Computed values

When ScKFr2I6 [Fm-3m, No. 225] (with the lattice vectors of Fr2KYI6) is calculated with HSE06+BSE, the binding energy of the lowest direct exciton is 1.480 eV and the energy of the lowest bright exciton is 2.490 eV.

We ran DFT (LDA) on MgZnPbSnSe4 [P2/m] (on the lattice of MgZnPbSnS4) and found that its density of states within about 0.2 eV of the Fermi level is 0.073 states/eV per atom.

When VWS3Se [P3m1, No. 156] is calculated with r2SCAN+rVV10, the volume is 18.5 Å³/atom.

We ran WC on Ga2FeSi [P63/mmc, No. 194] ((0001) in-plane biaxial strain of -2.4%) and found that its volume is 13.2 Å³/atom.

We ran r2SCAN+D3(BJ)-ATM on TlScK2I6 [R3, No. 146] and found that its mean electronic relative permittivity is 3.810 and its long-wavelength refractive index (mean over directions) is 1.952.

We ran PET-MAD-S 1.6 (machine-learned potential) on V4Nb5Ta [Amm2, No. 38] and found that its transverse speed of sound in a polycrystal is 1.545 km/s and its elastic Debye temperature is 205.8 K.

We ran MS-B86bl on PbRhTiLi [F-43m, No. 216] (uniaxial [001] strain of +1%, laterally clamped) and found that its calculated smallest direct gap is 1.459 eV.

When Ta3Mo5 [Im-3m] is calculated with DFT (PBEsol) (remark: without LO-TO splitting), the highest zone-center phonon frequency is 250 cm-1.

When FeHf4 [I4/m, No. 87] (pressure: 6 GPa) is calculated with DFT (PBEsol), the lowest optical phonon at the zone centre (negative if imaginary) is 48.74 cm⁻¹.

When Mo4W3Nb2 [P-3m1, No. 164] (+1% biaxial (0001) strain at constant perpendicular cell length) is calculated with HISS, the calculated band gap is 0.00 eV.

When Ge2BiSbSe6 [R3, No. 146] is calculated with DFT (LDA), the shear modulus (Hill average) is 18.23 GPa, the Young's modulus (Hill average) is 46.45 GPa, the highest zone-centre vibration of the computed cell is 313.4 cm⁻¹ and the Poisson's ratio (Hill average) is 0.274.

We ran PET-OMat-S+D3(BJ) (machine-learned potential) on AlLuBr4Cl2 [C2, No. 5] and found that its shear modulus (Hill average) is 8.70 GPa, its Young's modulus (Hill average) is 22.24 GPa, its highest zone-centre vibration of the computed cell is 337.6 cm⁻¹, its energy of mixing from LuAlCl6 and LuAlBr6 in the C2 structure is 0.620 meV/atom and its Poisson's ratio (Hill average) is 0.278.

When Ga4HgP4Se [R3m, No. 160] (with the lattice vectors of HgGa4As4Se) is calculated with HSEsol+SOC, the calculated smallest direct gap is 0.843 eV.

When Sn8Cu2AuAg [I4/mmm, No. 139] is calculated with SevenNet-l3i5 (machine-learned potential), the bulk modulus is 59 GPa.

We ran rVV10 on YHBrI [P63mc, No. 186] (+2% uniaxial deformation along [0001]) and found that its volume is 25.0 Å³/atom.

When CuAg2 [P4/mmm, No. 123] is calculated with DFT (PBEsol), the resistivity from phonons at 300 K (in the basal plane) is 2.364 μΩ cm, the resistivity from phonons at 300 K (along c) is 2.280 μΩ cm, the electron-phonon coupling constant λ is 0.151 and the electrons' mean free path at 300 K is 37.01 nm.